DFT results

At the DFT (r2SCAN) level, half-Heusler BiRhZr shows a frequency of the highest polar LO mode of 226 cm-1.

According to HSE06 with spin–orbit coupling, electron carriers in BaCdFSb (P4/nmm, no. 129) has a Seebeck coefficient at 300 K and a carrier concentration of 1e+18 cm⁻³ of -360 μV/K, a Seebeck coefficient at 300 K and a carrier concentration of 1e+19 cm⁻³ of -177 μV/K and a Seebeck coefficient at 300 K and a carrier concentration of 1e+20 cm⁻³ of -44 μV/K.

At the DFT (r2SCAN) level, AlHO<sub>4</sub>Si phase Egg shows an average vibrational frequency of the aluminum atoms of 436 cm-1, an average vibrational frequency of the hydrogen atoms of 1700 cm-1, an average vibrational frequency of the silicon atoms of 515 cm-1 and an average vibrational frequency of the oxygen atoms of 566 cm-1.

According to hybrid DFT (HSE06), beta-Ag<sub>3</sub>O<sub>4</sub>V has a clamped-ion dielectric permittivity ε(∞) of 4.36, a n of 2.09, a Δn of 0.010, a sub-gap reflectivity R of 0.124 and an α<sub>e</sub> of 15.3 Å³ per formula unit.

At the DFT (r2SCAN) level, Ca<sub>2</sub>O<sub>8</sub>Sn<sub>3</sub> (P6<sub>3</sub>mc, no. 186) (remark: signs depend on the cell's orientation) shows a nonlinear optical coefficient d<sub>33</sub> of -2.10 pm/V and a nonlinear optical coefficient d<sub>31</sub> of 0.18 pm/V.

At the r²SCAN+rVV10 level, Co(CH4N2S)2(SCN)2 (P-1) shows a square root of the a-axis mean-square displacement of Co at 298 K of 0.135 angstrom, a Co rms displacement from equilibrium along b, ⟨u_b²⟩^(1/2), at 298 K of 0.149 angstrom, a root-mean-square displacement of cobalt along the c axis at 298 K of 0.111 angstrom, a square root of the a-axis mean-square displacement of C at 298 K of 0.137 angstrom, a C rms displacement from equilibrium along b, ⟨u_b²⟩^(1/2), at 298 K of 0.141 angstrom and a root-mean-square displacement of carbon along the c axis at 298 K of 0.125 angstrom.

According to DFT (r2SCAN), AgInO<sub>8</sub>W<sub>2</sub> (C2/c, no. 15) has a vibrational contribution to the free energy at 50 K of 67 meV/atom, a vibrational contribution to the free energy at 100 K of 65 meV/atom, a vibrational contribution to the free energy at 200 K of 54 meV/atom, a vibrational contribution to the free energy at 298 K of 36 meV/atom, a vibrational contribution to the free energy at 600 K of -57 meV/atom and a vibrational contribution to the free energy at 1000 K of -234 meV/atom.

At the HSE06 with spin–orbit coupling level, electron carriers in As<sub>6</sub>Ca<sub>5</sub>Ga<sub>2</sub> (Pbam, no. 55) shows a Seebeck coefficient at 900 K and a carrier concentration of 1e+18 cm⁻³ of -215 μV/K, a Seebeck coefficient at 900 K and a carrier concentration of 1e+19 cm⁻³ of -364 μV/K, a Seebeck coefficient at 900 K and a carrier concentration of 1e+20 cm⁻³ of -192 μV/K and a Seebeck coefficient at 900 K and a carrier concentration of 1e+21 cm⁻³ of -40 μV/K.